Calculated properties

Task: estimate the BEEF-vdW result for C1 Ge3 Sn1 in Imm2.
Answer: electronic density of states near the Fermi level (within about 0.2 eV) 0.193 states/eV per atom

Task: estimate the vdW-DF3-opt1 result for ZnAl5 in Cmmm.
Answer: electronic density of states near the Fermi level (within about 0.2 eV) 0.347 states/eV per atom

Task: estimate the GGA-PBEsol result for the Sc-Nb-Mn-Fe compound ScNbMnFe in F-43m.
Answer: electronic density of states near the Fermi level (within about 0.2 eV) 0.918 states/eV per atom, average Fermi velocity 3.042 10⁵ m/s, spin polarisation of the electronic states near the Fermi level -38.20 %, polycrystalline shear modulus in the Voigt-Reuss-Hill approximation 70.46 GPa, VRH-averaged elastic modulus E 187.0 GPa and elastic stiffness coefficient c11 326.7 GPa

Q: What does r²SCAN give for the Fe-Sn compound Fe2Sn in P-3m1?
A: The electronic density of states near the Fermi level (within about 0.2 eV) is 0.754 states/eV per atom, the spin polarisation of the electronic states near the Fermi level is -62.04 % and the highest spin moment of any atom is 2.931 Bohr magnetons.

Q: What does GGA-PBEsol give for Ti6Y2N (titanium yttrium nitride) in P-3m1 (P = 1.5 GPa)?
A: The electronic density of states near the Fermi level (within about 0.2 eV) is 1.129 states/eV per atom.

Task: estimate the rMS-RPBEl result for titanium carbide (TiC) in P63/mmc (P = 2 GPa).
Answer: electronic density of states near the Fermi level (within about 0.2 eV) 0.248 states/eV per atom and average Fermi velocity 4.446 10⁵ m/s

Task: estimate the GGA-PBEsol result for the Pd-In compound Pd3In in Pm-3m (biaxial ε∥ = +2.4%, (110) plane).
Answer: electronic density of states near the Fermi level (within about 0.2 eV) 0.828 states/eV per atom, average Fermi velocity 3.491 10⁵ m/s, ΔE vs. the undeformed cell 12.79 meV per atom and avg. in-plane stress (+ = tension) 5.629 GPa

Task: estimate the vdW-DF3-opt2 result for MgHg2S2Se in I4mm.
Answer: electronic density of states near the Fermi level (within about 0.2 eV) 0.261 states/eV per atom

Q: What does GGA-PBEsol give for PbNbF6 (lead niobium fluoride) in Fm-3m (remark: doubtful: the average over energy may be far from the value at the Fermi level itself, and can even change the other way)?
A: The electronic density of states near the Fermi level (within about 0.2 eV) is 1.839 states/eV per atom.

Task: estimate the HSEsol result for B20 PtAl in P213.
Answer: electronic density of states near the Fermi level (within about 0.2 eV) 0.149 states/eV per atom

Task: estimate the r2SCAN+SOC result for Dy4 Se3 Si1 in I4/mmm.
Answer: electronic density of states near the Fermi level (within about 0.2 eV) 1.764 states/eV per atom, highest spin moment of any atom 4.561 Bohr magnetons and largest magnitude of the atomic orbital moment μL 1.049 Bohr magnetons

Q: What does r²SCAN give for the Cu-Sn compound Cu5Sn in Cmmm?
A: The electronic density of states near the Fermi level (within about 0.2 eV) is 0.274 states/eV per atom.

Q: What does SCAN+rVV10 give for RuAl2Mo2C5 (ruthenium aluminum molybdenum carbide) in R3m?
A: The electronic density of states near the Fermi level (within about 0.2 eV) is 0.627 states/eV per atom.

Q: What does HSE03 give for the Co-Ag-Cu compound Co2Ag3Cu3 in Amm2?
A: The electronic density of states near the Fermi level (within about 0.2 eV) is 0.215 states/eV per atom, the spin polarisation of the electronic states near the Fermi level is 1.52 % and the highest spin moment of any atom is 2.229 Bohr magnetons.

Q: What does GGA-PBEsol give for the Ba-Mg-Ga-Sn compound Ba2Mg4GaSn3 in P-4m2 (+1% [001] uniaxial strain)?
A: The electronic density of states near the Fermi level (within about 0.2 eV) is 0.367 states/eV per atom, the ΔE vs. the undeformed cell is 0.304 meV per atom and the σ (uniaxial, tension positive) is 0.522 GPa.

Task: estimate the v2-sregTM result for bismuth monotelluride (BiTe) in Fm-3m.
Answer: electronic density of states near the Fermi level (within about 0.2 eV) 0.803 states/eV per atom and average Fermi velocity 11.66 10⁵ m/s

Q: What does r2SCAN+SOC give for LaRu2Zn2C in P4/mmm?
A: The electronic density of states near the Fermi level (within about 0.2 eV) is 0.465 states/eV per atom.

Task: estimate the HSE06 result for the Hf-Ir-Cu-In compound HfIrCuIn in F-43m.
Answer: electronic density of states near the Fermi level (within about 0.2 eV) 0.478 states/eV per atom and average Fermi velocity 5.519 10⁵ m/s

Task: estimate the HSE06 result for molybdenum diphosphide (MoP2) in C2/m.
Answer: electronic density of states near the Fermi level (within about 0.2 eV) 0.125 states/eV per atom

Task: estimate the HSE06 result for Ge1 P1 Zr3 in Cmcm.
Answer: electronic density of states near the Fermi level (within about 0.2 eV) 0.465 states/eV per atom, polycrystalline shear modulus in the Voigt-Reuss-Hill approximation 59.96 GPa, VRH-averaged elastic modulus E 155.8 GPa, Poisson's ratio (Voigt–Reuss–Hill average) 0.299, isotropic aggregate VP 5.754 km s⁻¹ and transverse sound velocity vt of the polycrystalline aggregate 3.082 km s⁻¹

Q: What does GGA-PBEsol give for the Ru-Rh-Ni-Ir compound RuRhNiIr in Cmm2?
A: The electronic density of states near the Fermi level (within about 0.2 eV) is 1.697 states/eV per atom and the average Fermi velocity is 3.027 10⁵ m/s.

Q: What does r²SCAN give for the Ca-La-Ir-Zn compound CaLaIrZn in Amm2 (-1.5% [001] uniaxial strain)?
A: The electronic density of states near the Fermi level (within about 0.2 eV) is 0.614 states/eV per atom, the average Fermi velocity is 3.787 10⁵ m/s, the ΔE vs. the undeformed cell is 0.935 meV per atom and the σ (uniaxial, tension positive) is -0.905 GPa.

Task: estimate the GGA-PBEsol result for the La-Zn-In compound LaZn2In in Cmcm.
Answer: electronic density of states near the Fermi level (within about 0.2 eV) 0.350 states/eV per atom

Q: What does rev-vdW-DF2 give for TaNbPdTe6 (tantalum niobium palladium telluride) in Cm?
A: The electronic density of states near the Fermi level (within about 0.2 eV) is 0.295 states/eV per atom.

Task: estimate the v2-sregTM result for cubic Laves phase PuPt2.
Answer: electronic density of states near the Fermi level (within about 0.2 eV) 1.649 states/eV per atom, spin polarisation of the electronic states near the Fermi level 74.25 % and highest spin moment of any atom 5.169 Bohr magnetons

Task: estimate the LDA result for the Ti-Au-Al compound Ti2AuAl in I4/mmm (at the lattice parameters of Hf2AuAl).
Answer: electronic density of states near the Fermi level (within about 0.2 eV) 1.351 states/eV per atom, average Fermi velocity 2.679 10⁵ m/s and highest spin moment of any atom 0.000 Bohr magnetons

Task: estimate the r²SCAN result for the Y-Zr-Au-Zn compound YZr2Au4Zn in R-3m (at the lattice parameters of YZr2Rh4Zn).
Answer: electronic density of states near the Fermi level (within about 0.2 eV) 0.578 states/eV per atom

Q: What does TM give for Ta2TiMoSi4 in Pmm2 (+1% uniaxial strain along [010], other dimensions held)?
A: The electronic density of states near the Fermi level (within about 0.2 eV) is 0.419 states/eV per atom.

Task: estimate the LDA result for the Ni-Au-Sn compound Ni2AuSn4 in R-3m ((11-20) biaxial strain, ε∥ = +3.6%, ε⊥ = 0).
Answer: electronic density of states near the Fermi level (within about 0.2 eV) 0.424 states/eV per atom

Task: estimate the HSEsol+SOC result for the Ta-Nb-Pd compound TaNbPd6 in P-6m2.
Answer: electronic density of states near the Fermi level (within about 0.2 eV) 0.384 states/eV per atom

Task: estimate the LDA result for the Sr-Ag-Au-Bi compound Sr2AgAuBi2 in P-4m2 (-1% [100] uniaxial strain).
Answer: electronic density of states near the Fermi level (within about 0.2 eV) 0.106 states/eV per atom

Q: What does AM05 give for the Ag-Al compound Ag2Al3 in I4/mmm?
A: The electronic density of states near the Fermi level (within about 0.2 eV) is 0.243 states/eV per atom.